DFT results

Ta2Nb2VC5 (#160), biaxially strained by +1.5% in the (0001) plane, cell otherwise fixed | PBEsol (remark: doubtful) | energy relative to the unstrained cell 10.69 meV/atom
LiGaSe2 (#115) | PBEsol (remark: without LO-TO splitting) | highest zone-center phonon 377 cm⁻¹
AgHf2N3 (#164), lattice parameters set to NaHf2N3 values | BEEF-vdW | electron effective mass 0.54 electron masses
CoAu5Ga2Bi2 (#156) | r2SCAN | density of states within about 0.2 eV of the Fermi level 0.439 states/eV per atom
Pb3SnSeTe2S (Pmm2), Pmm2 order with 46% unlike pairs | PET-OMat-S (machine-learned potential) | volume 31.5 Å³ per atom
HfW2N (#129) | PBEsol | volume 13.7 Å³ per atom
Cd3S2Te (Cm), +1.5% biaxial strain in the (001) plane | PBE0-1/3 | computed band gap 2.60 eV
YZr4TiGe4 (#83) | SevenNet-l3i5 (machine-learned potential) | formation energy -0.76 eV per atom
Ba2CoZnO2S2 (P3m1), +3.6% biaxial strain in the (0001) plane | LDA+U | magnetic moment 0.38 μB per atom
GaAlBi2 (Pmm2) | PBEsol | volume 31.9 Å³ per atom
Al2SnN (#194) | HSE06 | computed band gap 0.00 eV
Pb4MgSeTe4 (#139) | SevenNet-l3i5 (machine-learned potential) (remark: without LO-TO splitting) | highest zone-center phonon 248 cm⁻¹